Calculated properties

DFT-PBEsol gives an Ag atom occupying a Ti lattice site (Ag_Ti) in Ti-Ta-Al compound TiTaAl4 (Cmcm) (1 in 6) a substitution energy E_sub of 1.70 eV.
HSE06+D3(BJ) predicts that Bi3Sb5O4S8 (Imm2) has an optical transition energy (median) of 2.562 eV.
MGGAC predicts that a film with its surfaces parallel to the (0001) planes of Ni-Sn compound Ni2Sn3 (about 12 Å thick) (remark: doubtful) has a density of states within about 0.2 eV of the Fermi energy of 0.444 states/eV per atom.
DFT-HSE06 gives a Te atom occupying a Br lattice site (Te_Br) in a sheet of NbS2Br2 (1 in 12) an a of 6.671 angstrom, a b of 11.38 angstrom, a thickness d from the bottommost to the topmost atom of 4.055 angstrom, an average bond length at the dopant site (2 nearest neighbors) of 2.888 angstrom and a per-atom area change ΔA/A_0 of 0.466 %.
DFT-HSE06 predicts that a (110) film of W2Mo3 (about 9 Å thick) has a density of states within about 0.2 eV of the Fermi energy of 0.567 states/eV per atom.
DFT-r2SCAN predicts that P substituting for S (next to 3 Ba and 3 Pb) in BaPb2S3 (P-3m1) (8.33% P) has an a of 4.333 angstrom, a c lattice constant of 10.58 angstrom, an average bond length at the dopant site (6 nearest neighbors) of 3.045 angstrom and a change in average atomic volume of -0.296 %.
HSEsol predicts that neutral N in an interstitial position (N_i) in Nb-Mo-Co compound Nb3MoCo8 (P3m1) (36-atom cell) has a density of states within about 0.4 eV of the Fermi energy of 0.452 states/eV per atom, a spin polarisation near the Fermi level of 2.32 %, a total spin magnetic moment of the cell of 51.57 Bohr magnetons and a largest on-site spin moment of 2.160 Bohr magnetons.
DFT-HSE06 gives neutral H in an interstitial position (H_i) in MoZnInF6 (molybdenum zinc indium fluoride) (P312) (27-atom cell) a calculated HOMO-LUMO energy gap ΔE_HL of 2.916 eV, a total spin magnetic moment of the cell of 8 Bohr magnetons and a largest on-site spin moment of 2.001 Bohr magnetons.